DFT results

1. Ga_Rh in RhSi(011) (structure type MnP, Si termination, depth 0.5 Å), axis convention b < a < c, Ga relaxes away from the substitutional site: RPBE on rescaled rev-vdW-DF2 geometries (remark: the same calculation in rev-vdW-DF2 missed its lab check on pure metals) substitution energy of Ga for Rh (Ga referenced to gas-phase GaH$_{3}$ minus 3/2 H$_{2}$, Rh to solid Rh) 0.30 eV
2. the reaction Ru(chd)(CO)3* → Ru(cyclo[CH2CHCHCHCHCH])(CO)3* + H* on Ru(0001) precovered with 10.1 H per nm², 1.59 nm² cell, chd: 1,3-cyclohexadiene: harmonic transition-state theory on RPBE//rev-vdW-DF2 (remark: the search may have missed a lower arrangement of the layer; may be too fast, as any rise to the separated fragments isn't counted) log10 of the forward rate coefficient in s⁻¹ at 200 °C 3.3, log10 of the forward rate coefficient in s⁻¹ at 300 °C 5.2, log10 of the forward rate coefficient in s⁻¹ at 400 °C 6.6, log10 γ (reaction probability per gas-phase collision with the surface, no blocking by the layer, 300 °C) -11.4
3. V3GeN (Cmcm), r2SCAN structure, axes a < c < b: r2SCAN + SOC + Boltzmann transport with a constant mean free path (remark: the same calculation in r2SCAN missed its lab check; a lower, magnetic state may exist; a component's sign depends on the scattering that is assumed) initial slope dρ_H/dB of the ordinary Hall resistivity for B ∥ a at 295 K (negative if electron-like) 0.454 ×10⁻¹⁰ m³/C, ordinary Hall coefficient R$_{0}$ at 295 K in a weak field parallel to b (negative for electron-like carriers) -0.859 ×10⁻¹⁰ m³/C, 295 K low-field ordinary Hall coefficient (B along c, electrons negative, holes positive) -3.18 ×10⁻¹⁰ m³/C, direction-averaged ordinary low-field Hall coefficient R$_{H}$ at 295 K (negative for electrons) -1.19 ×10⁻¹⁰ m³/C
4. one ruthenium atom on an unsupported, defect-free monolayer of 1T-TiS$_{2}$: HSE06+rVV10 on r2SCAN+rVV10 geometries (remark: the same calculation in r2SCAN+rVV10 missed its lab check) depth of the deepest binding site below the free-atom energy (positive if bound) 4.58 eV, relative energy of the permeation transition state (reference: isolated atom) -2.86 eV
5. amorphous InGaZnO4 (cooled at 270 K/ps), O atom (bonded to 1 Ga and 2 Zn; 3.46 Å from the defect) at an O vacancy (charge +2; the missing O was bonded to 3 In and 1 Zn; nearest metals In at 1.8 Å, Zn at 2.2 Å, In at 2.4 Å, In at 2.6 Å and Zn at 3.3 Å): HSE06 on r2SCAN geometries (remark: such values missed their lab check; a learned potential made the glass; includes a lasting rearrangement of the glass) C_Q (e²qQ/h) of ¹⁷O 5.13 MHz
6. amorphous In-Zn oxide (In:Zn = 1:5), O atom (bonded to 1 In and 4 Zn; 2.71 Å from the defect) at an O vacancy holding two H (charge 0; as two H on metals; the missing O was bonded to 3 In; nearest metals In at 2.0 Å, In at 2.3 Å, In at 2.8 Å, Zn at 3.5 Å and Zn at 3.6 Å): LAK on r2SCAN geometries (remark: such values missed their lab check; a learned potential made the glass) C_Q (e²qQ/h) of ¹⁷O 1.48 MHz
7. β-Ga$_{2}$O$_{3}$, Fe-for-Ga substitution (Fe$_\text{Ga}$), charge +1, spin 2, on the Ga site with 6 O at a mean 2.00 Å, about C1 symmetry, nucleus: O with 3 Ga at 1.90 to 2.18 Å and 1 Fe at 1.91 Å, 1.91 Å from the atom with the most spin: hybrid DFT (HSE06) (remark: the ground state is unsure) ¹⁷O principal hyperfine coupling constant (smallest in magnitude) 0.72 MHz, ¹⁷O HFC principal value A$_{ii}$ (second largest in magnitude) -6.97 MHz, ¹⁷O A-tensor eigenvalue of largest magnitude -7.95 MHz, core-polarization contribution to the ¹⁷O isotropic hyperfine coupling constant -1.49 MHz
8. the aqueous equilibrium [Ru(H2O)6]³⁺ + C5H8NO2⁻ ⇌ [Ru(C5H8NO2)(H2O)4]²⁺ + 2 H2O, ligand, in any protonation state: L-prolinate: LC-ωPBE-D3(BJ)/SMD//B3LYP-D4 with no outer waters (remark: the same calculation in ωB97M-V/SMD missed its lab check; the method's mean absolute error on like measurements is 8.8 log units) log stability constant (log₁₀ K) at 25 °C 30.7
9. hydroxylated α-Al$_{2}$O$_{3}$ (0001) facet with bridge-bonded OH at a surface concentration of 15.3/nm², N atom (bonded to 2 C and Zr; accepting an H bond from O; one of 3 alike) of intact adsorbed Zr(NMe2)4, surface coverage 0.73 nm⁻²: r2SCAN ΔSCF on r2SCAN+rVV10 geometries (remark: its lab check passed, but had no case like this) binding energy E$_{b}$ of the nitrogen 1s level with respect to the vacuum level of the surface without adsorbates (calibrated to one measured line) 401.93 eV
10. amorphous SiO2 with 4.1 OH per nm², reaction O-H* + HfCp(NMe2)3 → O-Hf(C5H5)(NMe2)2* + HNMe2 (HfCp(NMe2)3 = (cyclopentadienyl)tris(dimethylamido)hafnium) at a full inhibitor layer of methanesulfonic acid (bound by MeSO3H + OH* → CH3SO3* + H2O; 3.4 per nm²), less one molecule per cell,, 1.45 nm² cell, gas at 10 Pa: transition-state theory on r2SCAN+rVV10 (remark: not checked against measurements; a spectator ligand has slipped on or left its metal; an unconfirmed saddle; one patch of a glass that a learned potential made; the slab has a lower form; with estimated vibrations) log k$_{b}$ (base 10, backward reaction, s⁻¹) at 250 °C 10.9
11. B3-type GaN with cation-site occupancies of 12.5% Ca and 12.5% Zr, fully relaxed, single Ga$_{36}$Ca$_{6}$Zr$_{6}$N$_{48}$ SQS: DFT (PBEsol) (remark: not checked against measurements; sensitive to the k-mesh or electronic state) ΔE relative to wurtzite 35.6 meV per formula unit
12. ZB Al$_{0.67}$Sc$_{0.33}$N containing 16.7% boron (cation basis), fully relaxed, single Al$_{24}$Sc$_{16}$B$_{8}$N$_{48}$ SQS: r2SCAN+rVV10 crystal volume per cation-sublattice site 22.13 Å3
13. diamond-cubic Ge, F–C defect pair (F$_\text{i}$–C$_\text{Ge}$), lowest-energy configuration for each charge state: hybrid DFT (HSE06) lowest principal value of the force dipole tensor at defect charge q = -1, Fermi level at the top of the valence band (positive when it dilates the crystal) -9.9 eV, elastic dipole P$_{mid}$ (intermediate eigenvalue, positive for outward expansion of the crystal), charge -1, E$_{F}$ = VBM -9.1 eV, largest principal value of the elastic dipole tensor in charge state -1 with the Fermi level at the VBM (positive for lattice expansion) -8.7 eV
14. a-InGaZnO (In:Ga:Zn = 1:1:4), O atom (bonded to 1 Ga and 2 Zn; 1.90 Å from the defect) at interstitial H (charge +1; as a hydroxyl; nearest metals Zn at 2.5 Å, Zn at 2.5 Å, Zn at 2.6 Å, Zn at 2.7 Å and Ga at 3.2 Å): HSE06 on r2SCAN geometries (remark: such values missed their lab check; a learned potential made the glass) C_Q (e²qQ/h) of ¹⁷O 2.95 MHz
15. sinoite (Si$_{2}$N$_{2}$O), H–vacancy defect pair (H$_\text{i}$–Vac$_\text{O}$), charge -2, C1 symmetry, local vibrational mode: the only one, mainly a stretch of Si-H: PBEsol at r2SCAN's lattice harmonic vibrational frequency 1723 1/cm
16. PtAl$_{2}$ (No. 225), H at an interstitial site (H$_\text{i}$), p(H$_{2}$) = 1 bar, compound formation neglected: DFT (r2SCAN) (remark: not checked against measurements) common logarithm of the equilibrium H-to-host atom ratio in solid solution at 100 °C -11.7, common logarithm of the equilibrium H-to-host atom ratio in solid solution at 400 °C -7.6, common logarithm of the equilibrium H-to-host atom ratio in solid solution at 800 °C -5.7